DFT results

At the r²SCAN level, cubic ScTiFe₄ (No. 216) (remark: doubtful) shows a magnetic moment of 1.13 μB per atom.
According to mTASK, rhombohedral In₅N₃As₂ (No. 160) has a density of states within about 0.2 eV of the Fermi level of 0.087 states/eV per atom.
At the SOGGA11 level, Na3In3SeS5 (P31m) shows a volume of 22.6 Å³ per atom.
According to r²SCAN, MnFeB2 (Imm2) has a density of states within about 0.2 eV of the Fermi level of 0.591 states/eV per atom, a mean Fermi velocity of 2.652 10⁵ m/s, a shear modulus (Hill average) of 165.4 GPa, a Young's modulus (Hill average) of 416.0 GPa, a Poisson's ratio (Hill average) of 0.258 and a longitudinal speed of sound in a polycrystal of 8.766 km/s.
At the GGA-PBEsol level, PbGe3Si6 (Imm2) (remark: without LO-TO splitting) shows a highest zone-center phonon of 467 cm⁻¹.
At the MS-PBEl level, tetragonal LaHf₂Ga₂ (No. 139) shows a volume of 22.9 Å³ per atom.
At the DFT-LDA level, triclinic In₂AlPSb₂ (No. 1) shows a calculated band gap of 0.29 eV.
At the GGA-PBEsol level, RbCaSbI6 (P312) (+0.75% biaxial strain in the (0001) plane) shows a calculated band gap of 2.49 eV.
At the vdW-DF-C09 level, tetragonal ScZr₃Al₂ (No. 115) (remark: doubtful: it includes the strain energy of another functional's geometry) shows a formation energy of -0.20 eV per atom.
At the HSE level, hexagonal TaSnSe₂ (No. 187) (-0.75% uniaxial strain parallel to [11̄00]) shows a volume of 23.2 Å³ per atom.
According to MS-B86bl, tetragonal Pb₃Sn₂SeTe₄ (No. 107) has a calculated smallest direct gap of 0.392 eV.
According to PET-OMat-S (machine-learned potential), trigonal In₄Al₂PSb₅ (No. 156) has a lowest optical phonon at the zone centre (negative if imaginary) of 22.34 cm⁻¹.